DFT results

Within DD-PBE0 on HSE06 geometries, a F–vacancy defect pair (F(C)–V(Si)) in 4H-SiC (P6_3mc, No. 186) (4H polytype, charge -2, spin 1/2, on the hexagonal site of Si and the quasi-cubic site of C, about C1 symmetry, nucleus: C with 3 Si at 1.83 to 1.84 Å, with the most spin) is found to have an isotropic ¹³C hyperfine coupling constant of 112 MHz, an anisotropic ¹³C HFC A_aniso (A∥ = A_iso + 2A_aniso) of 58.3 MHz and a Voronoi spin population of the atom of 0.653 electrons.